HfVMo2N4 (P3m1), -0.5% biaxial strain in the (0001) plane; r²SCAN-L (remark: doubtful: the average over energy may be far from the value at the Fermi level itself, and can even change the other way); density of states within about 0.2 eV of the Fermi energy 0.460 states/eV per atom
Pd$_4$Ni$_3$Sn$_2$ (C2/m); vdW-DF-cx; density of states within about 0.2 eV of the Fermi energy 0.778 states/eV per atom
PdHg6 (R-3m); DFT-PBEsol; density of states within about 0.2 eV of the Fermi energy 0.373 states/eV per atom
Ba2IrO4 (I4/mmm), +1% biaxial strain in the (001) plane; DFT-r2SCAN; density of states within about 0.2 eV of the Fermi energy 0.527 states/eV per atom; E$_{strain}$ 2.930 meV/atom; direction-averaged in-plane stress σ$_{ip}$ (positive for tension) 2.886 GPa
Pt$_7$Pb (Fm-3m); DFT (LDA); density of states within about 0.2 eV of the Fermi energy 1.177 states/eV per atom
6R-TaSe$_2$, at 1.5 GPa; optB88-vdW; density of states within about 0.2 eV of the Fermi energy 0.607 states/eV per atom
Cd2Pb (Fm-3m); WC+SOC; density of states within about 0.2 eV of the Fermi energy 0.299 states/eV per atom; average Fermi velocity 8.755 10⁵ m/s
Pb2HfNbO6 (P4/mmm); HSE12s+SOC (remark: doubtful); density of states within about 0.2 eV of the Fermi energy 0.404 states/eV per atom
PuSn (Fm-3m); MS1 (remark: not the ground state); density of states within about 0.2 eV of the Fermi energy 4.284 states/eV per atom; average Fermi velocity 1.307 10⁵ m/s; near-E$_F$ spin polarization 68.37 %; maximum site-projected spin moment 5.117 μB
FeZnPb$_2$O$_6$ (R3), on the lattice of FeZnSn2O6; DFT-PBEsol; density of states within about 0.2 eV of the Fermi energy 0.408 states/eV per atom; near-E$_F$ spin polarization -37.63 %; maximum site-projected spin moment 1.655 μB
TaAl$_8$ (I4/mmm); DFT-r2SCAN; density of states within about 0.2 eV of the Fermi energy 0.523 states/eV per atom
Ni$_2$AuZn (I4/mmm), -2.25% biaxial strain in the (001) plane; AM05 (remark: doubtful: the average over energy may be far from the value at the Fermi level itself, and can even change the other way); density of states within about 0.2 eV of the Fermi energy 0.915 states/eV per atom
UGeSe (I4/mmm); DFT-PBEsol; density of states within about 0.2 eV of the Fermi energy 1.699 states/eV per atom; near-E$_F$ spin polarization 72.59 %; maximum site-projected spin moment 1.759 μB; vs measured: ordered moment = 0.3 μB (UGeTe type, for U)
Mn5Ir4 (I4/mmm), at 6 GPa; v2-sregTM (remark: not the ground state; doubtful: the run may have ended in a false, metastable or unconverged electronic or spin state); density of states within about 0.2 eV of the Fermi energy 1.079 states/eV per atom; near-E$_F$ spin polarization -2.98 %; maximum site-projected spin moment 2.312 μB
Nb$_3$Ru$_2$Mo$_2$ (R-3m); BEEF-vdW; density of states within about 0.2 eV of the Fermi energy 0.966 states/eV per atom
SrPtAu$_4$ (P-6m2); PBEsol+SOC; density of states within about 0.2 eV of the Fermi energy 0.266 states/eV per atom